Computed values

When BaSrNiSbO6 (space group #216) is calculated with PBEsol (remark: doubtful: the cell and its end members may not have kept one structure), the ΔH_mix relative to Ba2NiSbO6 (Fm-3m) and Sr2NiSbO6 (Fm-3m) is 6.178 meV/atom.